Calculated properties

With DFT (r2SCAN), we obtain for monoclinic BaPdO₃ (C2/m) a mean distance from Pd to its 6 nearest neighbours of 2.019 Å.
Calculations on PdF5 (C2/c) with rev-vdW-DF2 yield a mean distance from Pd to its 6 nearest neighbours of 1.913 Å.